Within BEEF-vdW (Quantum ESPRESSO), oxygen on a monolayer of Ru on Au(111) is found to have an adsorption energy ΔE_O at θ = 1/4 ML of -4.01 eV, a ΔE_ads(O, 1/4 → 1/2 ML) of -3.24 eV, a ΔE_ads(O, 1/2 → 1 ML) of -2.38 eV, a change in surface work function upon adsorption of 1/4 ML of -0.03 eV and a ν(O–surface) at 1/4 ML coverage of 359 1/cm. the combined attack of HF and CH3OH on F3Si–OH was studied in OrbMol (a learned potential, on PBE0 structures), where its activation barrier equals -0.237 eV and its energy change of the reaction equals -0.296 eV. Within PET-MAD (a learned potential), O hop at Si(001)/SiO2 (interface model B, path O–Si⁴⁺–O around site 5, θ(Si–O–Si) = 125°, 134°) is found to have an energy difference for the hop (final minus initial) of -0.628 eV and an activation energy for migration of 0.354 eV. N hopping along Ge(for Si⁰)-Si³⁺-CH2(for O) at a Si(110)/SiO2 interface, model A (entry 19: Si-Si 2.37 Å, Si-O-Si 139°) was studied in PET-MAD (a learned potential), where its energy difference for the hop (final minus initial) equals -0.349 eV and its activation energy for migration equals 3.84 eV. Within PET-MAD (a learned potential), the O2/Os(0001) system at 3/4 ML O precoverage and -4% applied strain is found to have an O2 dissociation activation energy E_a of 0.00 eV and an E_ads(O2, dissociative) of -3.91 eV. oxygen on -4.8%-strained Al_ML/Mo(110) was studied in PET-MAD (a learned potential), where its adsorption energy ΔE_O at θ = 1/4 ML equals -5.04 eV, its ΔE_ads(O, 1/4 → 1/2 ML) equals -4.91 eV, its ΔE_ads(O, 1/2 → 1 ML) equals -5.83 eV and its ν(O–surface) at 1/4 ML coverage equals 401 1/cm. Within r2SCAN (VASP, relaxed), the Ga-on-Si defect in atomic layer 3 (site 1, next to 4 Si atoms) of the Si/amorphous Ti0.33Si0.67 junction, sample 2 is found to have a segregation energy relative to the bulk of -0.366 eV, a change in electron Schottky barrier height of 0.439 eV and an extra volume due to the impurity atom of -1.76 Å3. As hopping along Si²⁺-O-Ge(for Si²⁺) at a Si(001)/SiO2 interface, model B (across 7: Si-O-Si 137°) was studied in PET-MAD (a learned potential), where its energy difference for the hop (final minus initial) equals -0.915 eV and its activation energy for migration equals 0 eV. Within r2SCAN (VASP, relaxed, spin orbit: False), In for Si in plane 3 (site 4, with 1 Ti and 4 Si as neighbours) at a contact of amorphous Ti0.50Si0.50 on Si, sample 1 is found to have a segregation energy relative to the bulk of -1.46 eV, a change in electron Schottky barrier height of 0.311 eV and an extra volume due to the impurity atom of 9.28 Å3. Within PET-MAD (a learned potential, unrelaxed), Sb replacing Ge at site 6 of an amorphous Ti0.50(Si,Ge)0.50 film in contact with Si0.5Ge0.5 (sample 4, coordination: 7 Ti, 1 Ge, 1 Si) is found to have a segregation energy relative to the bulk of -0.754 eV. Within r2SCAN (VASP, relaxed, force limit: 0.01), a-Ti0.50(Si,Ge)0.50/Si0.5Ge0.5 interface model 4 with P_Ge in plane 3 (site 4, first shell of 3 Ge and 1 Si) is found to have a segregation energy relative to the bulk of -0.323 eV, a change in electron Schottky barrier height of -0.381 eV and an extra volume due to the impurity atom of -0.227 Å3. the Si0.5Ge0.5/amorphous Ti0.62(Si,Ge)0.38 interface (sample 3) with S in place of Si at site 1 of layer 5 (neighboring atoms: 1 Ge and 3 Si) was studied in r2SCAN (VASP, relaxed), where its segregation energy relative to the bulk equals -0.894 eV, its change in electron Schottky barrier height equals -0.918 eV and its extra volume due to the impurity atom equals -1.71 Å3. Be hopping along O-Si⁴⁺-O at a Si(001)/SiO2 interface, model B (around 6: Si-O-Si 128° and 131°) at -1.5% strain was studied in PET-MAD (a learned potential), where its energy difference for the hop (final minus initial) equals 1.71 eV and its activation energy for migration equals 2.80 eV. Within PET-MAD (a learned potential), a Σ13(134) grain boundary in Mo with O in hole 1 is found to have a segregation energy normalised per defect of -2.44 eV, an interfacial energy of the grain boundary of 0.199 J/m2 and an excess free volume of 0.356 Å. Within PET-MAD (a learned potential), the silicon jump along the O–Ge–O linkage, where germanium replaces Si⁴⁺, around site 16 in model A of the Si(111)–SiO2 interface (Si–O–Si bond angles 139° and 152°) is found to have a ΔE_f referenced to the same atom in the Si crystal of 2.67 eV and an energy difference for the hop (final minus initial) of 0.226 eV. Within PET-MAD (a learned potential, unrelaxed), Sb for Ge in plane 3 (site 4, with 4 Si as neighbours) at a contact of amorphous Ni0.50(Si,Ge)0.50 on Si0.5Ge0.5, sample 2 is found to have a segregation energy relative to the bulk of -0.29 eV. Within PET-MAD (a learned potential), a Σ3(112) grain boundary in Ir with P in hole 2 is found to have a segregation energy normalised per defect of -0.864 eV, an interfacial energy of the grain boundary of 0.0808 J/m2 and an excess free volume of 0.765 Å. Within PET-MAD (a learned potential), O hopping along O-Si⁴⁺-SiH2(for O) at a Si(110)/SiO2 interface, model D (around 1: Si-O-Si 115° and 116°) is found to have an energy difference for the hop (final minus initial) of -5.90 eV and an activation energy for migration of 0 eV. the O2/Ir(111) system at 3/4 ML O precoverage and -1.8% applied strain was studied in BEEF-vdW (VASP, free layers: 2, layers: 4), where its O2 dissociation activation energy E_a equals 1.3 eV, its E_ads(O2, dissociative) equals 0.594 eV and its work function of the surface without the incoming O2 equals 6.62 eV. Within r2SCAN (CP2K, on a learned potential's structure), the second variant of the Σ17(410) grain boundary in molybdenum with carbon occupying interstices 1 and 2 and oxygen replacing the host atom at the crowded site is found to have a specific grain boundary resistance of 1.132 fΩ m². Within PET-MAD (a learned potential), O* on Pd_ML/Au(111) after O2 exposure (3 L, T = 350 K) is found to have a chemisorption energy of the last oxygen atoms added of -1.42 eV and a mean ΔE_ads per adsorbed O atom of -2.11 eV. the (134) Σ13 coincidence-site-lattice boundary of rhodium with an interstitial fluorine atom in hole 2 was studied in r2SCAN, where its segregation energy normalised per defect equals -2.46 eV, its interfacial energy of the grain boundary equals 0.543 J/m2, its excess free volume equals 0.555 Å and its specific grain boundary resistance equals 0.4365 fΩ m². B diffusion via the O–Si⁴⁺–O path at the SiO2/Si(111) interface (model A, around site 5, ∠Si–O–Si = 124° and 117°) was studied in PET-MAD (a learned potential), where its ΔE_f referenced to the same atom in the Si crystal equals 2.29 eV and its energy difference for the hop (final minus initial) equals 0.741 eV. lead diffusion via the Si⁰–Si²⁺–O pathway at a rough SiO2/Si(001) interface (entry 7: d(Si–Si) = 2.40 Å, ∠Si–O–Si = 132°) was studied in r2SCAN (CP2K, relaxed), where its ΔE_f referenced to the same atom in the Si crystal equals 2.74 eV and its energy difference for the hop (final minus initial) equals -0.824 eV.